Computed values

We ran HSE06 on r2SCAN geometries on an In atom (bonded to 5 O; 3.21 Å from the defect) at interstitial H (charge -1; as a hydroxyl; nearest metals Zn at 2.3 Å, Zn at 2.3 Å, Zn at 2.6 Å, Zn at 2.7 Å and Zn at 2.9 Å) in amorphous In-Zn oxide (In:Zn = 1:5) (remark: such values missed their lab check, which had only other elements; a learned potential made the glass; it may ionize in a larger cell; metals trap two of the electrons, and in HSE06 such forms are almost never as stable as charge +1; the sign means little, as η is near 1) and found that its QCC C_Q for In-115 is -133 MHz.
When an In atom (bonded to 6 O at 2.13 to 2.34 Å) in amorphous InGaZnO4 (cooled at 270 K/ps) (defect-free, quenched sample 1) is calculated with HSE06 on r2SCAN geometries (remark: such values missed their lab check, which had only other elements; a learned potential made the glass; the sign means little, as η is near 1), the QCC C_Q for In-115 is -77 MHz.
When an In atom (bonded to 6 O at 2.14 to 2.34 Å) in amorphous 5:1:6 indium-gallium-zinc oxide (quenched, defect-free, sample ID 3) is calculated with DFT-r2SCAN (remark: such values missed their lab check, which had only other elements; a learned potential made the glass), the QCC C_Q for In-115 is -44 MHz and the quadrupole asymmetry parameter η is 0.59.
When an In atom (bonded to 5 O; 3.88 Å from the defect) at an O vacancy holding one H (charge +1; as H on metal; the missing O was bonded to 4 Ga; nearest metals Ga at 1.8 Å, Ga at 2.0 Å, Ga at 2.2 Å, Ga at 2.2 Å and Ga at 3.3 Å) in a-InGaO (In:Ga = 1:2) is calculated with LAK on r2SCAN geometries (remark: such values missed their lab check, which had only other elements; a learned potential made the glass), the QCC C_Q for In-115 is -243 MHz.